Computed values

Calculations on Cd2OsC6N6 (space group P-31m) with r²SCAN yield a Cd RMS displacement per axis at 0 K of 0.042 Å, an Os RMS displacement per axis at 0 K of 0.032 Å, a C RMS displacement per axis at 0 K of 0.061 Å and a N RMS displacement per axis at 0 K of 0.071 Å.
With r²SCAN, we obtain for tysonite LaF3 (space group P-3c1) (temp. 300 K) an upper cut-off frequency enclosing 50% of the integrated spectral thermal conductivity κ(ω) for 100 nm grains of 61 1/cm and an upper cut-off frequency enclosing 90% of the integrated spectral thermal conductivity κ(ω) for 100 nm grains of 197 1/cm.
With r²SCAN+U, we obtain for CoAs2O6 (space group P-31m) (at 600 K) an a-axis lattice thermal conductivity of a single 100 nm grain of 8.2 W/(m·K), a b-axis lattice thermal conductivity of a single 100 nm grain of 8.2 W/(m·K) and a single-grain lattice thermal conductivity κl (c axis, 100 nm grain) of 4.2 W/(m·K).
Calculations on conduction electrons in ZnHg2S3 (space group P3m1) with r²SCAN + spin-orbit coupling (remark: The undoped crystal's own electrons and holes change the coefficient by 10 μV/K or more up to 10¹⁸ per cm³ at 600 K and up to 10¹⁸ at 900 K, and the second set's often at heavier doping and lower temperature too. Those values hang on the gap, and on giving electrons and holes the same relaxation time. r2SCAN usually makes a gap too narrow. HSE06 gives these bands a gap of 0.97 eV) yield a 300 K Seebeck coefficient when doped to 1e+18 carriers per cubic centimeter of -163 uV/K and a 300 K Seebeck coefficient when doped to 1e+19 carriers per cubic centimeter of -55 uV/K.
Calculations on CuScSi (space group P-62m) with r²SCAN + spin-orbit coupling (remark: The undoped crystal's own electrons and holes change the coefficient by 10 μV/K or more up to 10²¹ per cm³ at 300 K, up to 10²¹ at 600 K and up to 10²¹ at 900 K, and the second set's often at heavier doping and lower temperature too. Those values, of which some even have their sign reversed, hang on the overlap, and on giving electrons and holes the same relaxation time. r2SCAN can close a real gap. HSE06 gives these bands no gap) yield an undoped electrical conductivity over relaxation time along the a axis at 300 K of 65 ×10¹⁸ per Ω m s, an undoped electrical conductivity over relaxation time along the a axis at 600 K of 65 ×10¹⁸ per Ω m s, an undoped electrical conductivity over relaxation time along the a axis at 900 K of 67 ×10¹⁸ per Ω m s, a σc/τ (undoped, 300 K) of 160 ×10¹⁸ per Ω m s, a σc/τ (undoped, 600 K) of 160 ×10¹⁸ per Ω m s and a σc/τ (undoped, 900 K) of 160 ×10¹⁸ per Ω m s.
Calculations on ordered Mg0.2Cd0.8O (space group I4/m) with r²SCAN yield a distance to the convex hull of 45 meV atom⁻¹, an atomisation energy per atom of 3.57 eV atom⁻¹ and a crystal density of 7.44 g cm⁻³.
Calculations on TiMnSm2O6 (space group P21/c) (temp. 300 K) with r²SCAN+U yield an a-axis lattice thermal conductivity of a single 100 nm grain of 2.6 W/(m·K), a b-axis lattice thermal conductivity of a single 100 nm grain of 2.5 W/(m·K) and a single-grain lattice thermal conductivity κl (c axis, 100 nm grain) of 2.6 W/(m·K).
Calculations on Li2AlO4B (space group P21/c) with r²SCAN yield a distance to the convex hull of 13 meV atom⁻¹, an atomisation energy per atom of 5.79 eV atom⁻¹ and a crystal density of 2.37 g cm⁻³.
With r²SCAN+U and HSE06, we obtain for CoRb3F6 (space group C2/m) a strongest IR peak position of 477 1/cm, an integrated molar absorption coefficient of the strongest IR band of 457 km/mol, a combined IR intensity of all vibrational modes of 1957 km/mol and a highest polar LO phonon frequency of 541 1/cm.
Calculations on MgMn2Ge4O12 (space group C2) with r²SCAN+U and HSE06 (remark: signs depend on the cell's orientation) yield a piezoelectric strain tensor component d34 of -1.0 pC/N and a piezoelectric strain tensor component d36 of -6.6 pC/N.
Calculations on GaBiTeO6 (space group P312) with r²SCAN yield a lattice vibrational free energy at 50 K of 67 meV atom⁻¹, a lattice vibrational free energy at 100 K of 65 meV atom⁻¹, a lattice vibrational free energy at 200 K of 55 meV atom⁻¹, a lattice vibrational free energy at 298 K of 38 meV atom⁻¹, a lattice vibrational free energy at 600 K of -50 meV atom⁻¹ and a lattice vibrational free energy at 1000 K of -222 meV atom⁻¹.
Calculations on hole-type charge carriers in Ga2SbS4 (space group P4/nnc) with HSE06 + spin-orbit coupling yield a 900 K Seebeck coefficient when doped to 1e+18 carriers per cubic centimeter of 761 uV/K, a 900 K Seebeck coefficient when doped to 1e+19 carriers per cubic centimeter of 563 uV/K, a 900 K Seebeck coefficient when doped to 1e+20 carriers per cubic centimeter of 365 uV/K and a 900 K Seebeck coefficient when doped to 1e+21 carriers per cubic centimeter of 170 uV/K.
Calculations on conduction electrons in AlPt2Zr2Sb (space group I-42d) with HSE06 + spin-orbit coupling yield a 900 K Seebeck coefficient when doped to 1e+18 carriers per cubic centimeter of -716 uV/K, a 900 K Seebeck coefficient when doped to 1e+19 carriers per cubic centimeter of -524 uV/K, a 900 K Seebeck coefficient when doped to 1e+20 carriers per cubic centimeter of -328 uV/K and a 900 K Seebeck coefficient when doped to 1e+21 carriers per cubic centimeter of -148 uV/K.
Calculations on D024 Pd3Hf (space group P63/mmc) with r²SCAN yield an upper limit of the phonon spectrum of 219 1/cm, a first moment of the normalized phonon density of states of 139 1/cm, a TD derived from the average phonon frequency of 266 K, a maximum phonon gap of 0 1/cm, a ZPVE of 25.8 meV atom⁻¹ and a heat capacity per unit mass at constant volume and 298 K of 0.193 kJ/(kg K).
With PBEsol on HSE06 bands + spin-orbit coupling, we obtain for conduction electrons in chalcopyrite-type CuPN2 a maximum phonon energy of 140 meV.
With r²SCAN+U and HSE06, we obtain for SnCrSr2O6 (space group C2/m) a strongest IR peak position of 242 1/cm, an integrated molar absorption coefficient of the strongest IR band of 1973 km/mol, a combined IR intensity of all vibrational modes of 12223 km/mol and a highest polar LO phonon frequency of 784 1/cm.
With HSE06 + spin-orbit coupling, we obtain for holes in InSiS3 (space group P-31m) a largest ratio of power factor to scattering time at 300 K of 15 ×10¹⁰ W/(m K² s), a largest ratio of power factor to scattering time at 600 K of 31 ×10¹⁰ W/(m K² s) and a largest ratio of power factor to scattering time at 900 K of 42 ×10¹⁰ W/(m K² s).
With HSE06 + spin-orbit coupling, we obtain for hole-type charge carriers in Sn2Rb2O3 (space group R-3m) a 900 K Seebeck coefficient when doped to 1e+18 carriers per cubic centimeter of 472 uV/K, a 900 K Seebeck coefficient when doped to 1e+19 carriers per cubic centimeter of 278 uV/K and a 900 K Seebeck coefficient when doped to 1e+20 carriers per cubic centimeter of 116 uV/K.
With r²SCAN+rVV10, we obtain for r-BS (space group R-3m) (at 600 K) a lattice thermal conductivity of 64 W/(m·K), an isotopically pure κph of 67 W/(m·K), a lattice thermal conductivity at a grain size of 100 nm of 33 W/(m·K), a lattice thermal diffusivity of 24 mm²/s, an isochoric heat capacity per unit volume of 2.63 MJ/(m³ K) and a specific-heat-weighted anharmonic phonon linewidth in percent of frequency of 0.67.
With r²SCAN+rVV10, we obtain for ThSrBr6 (space group Pmma) an E_form of -2.1 eV atom⁻¹.
Calculations on SrMo2O11Se2 (space group P-1) with r²SCAN and r²SCAN+rVV10 yield a high-frequency dielectric constant ε∞ of 3.84, a vibrational part of the static dielectric constant of 7.18, an index of refraction (n) of 1.96, a birefringence magnitude of 0.328, a sub-bandgap reflectance of 0.105 and an electronic part of the polarisability (αel) of 26.9 Å³ per formula unit.
With r²SCAN, we obtain for YInV2O8 (space group I-4m2) (remark: has imaginary modes) a minimum phonon frequency (negative if imaginary) of -40 1/cm, an upper limit of the phonon spectrum of 969 1/cm and a highest Γ-point LO phonon wavenumber of 967 1/cm.
With HSE06 + spin-orbit coupling, we obtain for hole-type charge carriers in SnKSb (space group P63mc) a 300 K Seebeck coefficient when doped to 1e+18 carriers per cubic centimeter of 350 uV/K, a 300 K Seebeck coefficient when doped to 1e+19 carriers per cubic centimeter of 168 uV/K and a 300 K Seebeck coefficient when doped to 1e+20 carriers per cubic centimeter of 60 uV/K.
With HSE06 + spin-orbit coupling, we obtain for holes in Bi2(SO4)3 (space group C2/c) a 900 K Seebeck coefficient when doped to 1e+18 carriers per cubic centimeter of 807 uV/K, a 900 K Seebeck coefficient when doped to 1e+19 carriers per cubic centimeter of 609 uV/K, a 900 K Seebeck coefficient when doped to 1e+20 carriers per cubic centimeter of 410 uV/K and a 900 K Seebeck coefficient when doped to 1e+21 carriers per cubic centimeter of 210 uV/K.
With r²SCAN, we obtain for Mg2SnSiP4 (space group I-4) a slope of ω(P) for the highest-energy phonon of 8.6 cm-1/GPa, a mode Grüneisen parameter γ(ω_max) of 1.31, a lowest Grüneisen parameter among modes from 50 cm-1 upward of -1.3 and a bulk modulus (K) of 70 GPa.
Calculations on IrTe6Cl3 (space group R-3c) with r²SCAN+rVV10 yield a lattice vibrational free energy at 50 K of 22 meV atom⁻¹, a lattice vibrational free energy at 100 K of 15 meV atom⁻¹, a lattice vibrational free energy at 200 K of -11 meV atom⁻¹, a lattice vibrational free energy at 298 K of -49 meV atom⁻¹, a lattice vibrational free energy at 600 K of -209 meV atom⁻¹ and a lattice vibrational free energy at 1000 K of -480 meV atom⁻¹.
With r²SCAN+rVV10, we obtain for SiNF (space group Pmn21) an upper limit of the phonon spectrum of 1159 1/cm, a highest Γ-point LO phonon wavenumber of 1159 1/cm, a first moment of the normalized phonon density of states of 539 1/cm, a TD derived from the average phonon frequency of 1034 K, a maximum phonon gap of 82 1/cm and a ZPVE of 100.2 meV atom⁻¹.
With r²SCAN+rVV10, we obtain for VSe4 (space group C2/c) a V RMS displacement per axis at 298 K of 0.115 Å and a Se RMS displacement per axis at 298 K of 0.135 Å.
Calculations on VY2O5 (space group C2/c) with r²SCAN+U (remark: without LO-TO splitting) yield an ω_max(Γ) of 813 1/cm.
Calculations on Ag2MnAlSe4 (space group I-4) (at 300 K) with r²SCAN+rVV10 yield an upper cut-off frequency enclosing 50% of the integrated spectral thermal conductivity κ(ω) for 100 nm grains of 28 1/cm and an upper cut-off frequency enclosing 90% of the integrated spectral thermal conductivity κ(ω) for 100 nm grains of 93 1/cm.
Calculations on TlPd5P (space group P4/mmm) with PBEsol + spin-orbit coupling yield a free-carrier plasma frequency of 3.2 eV, an rms electron speed at EF of 0.66 ×10⁶ m/s, a total DOS at the Fermi level (both spins) of 0.14 per eV per atom, an electron-phonon coupling parameter λep of 0.12, a transport electron-phonon coupling constant of 0.12 and a median phonon energy weighted by α_tr²F(ω)/ω of 13 meV.
With r²SCAN + spin-orbit coupling, we obtain for Ag2SrBaAs2 (space group P-3m1) (remark: The undoped crystal's own electrons and holes change the coefficient by 10 μV/K or more up to 10¹⁸ per cm³ at 600 K and up to 10¹⁹ at 900 K, and the second set's often at heavier doping and lower temperature too. Those values hang on the gap, and on giving electrons and holes the same relaxation time. r2SCAN usually makes a gap too narrow. HSE06 gives these bands a gap of 0.52 eV) an intrinsic carrier concentration at 300 K of 6.7e+15 per cm³, an intrinsic carrier concentration at 600 K of 8.7e+17 per cm³ and an intrinsic carrier concentration at 900 K of 6.6e+18 per cm³.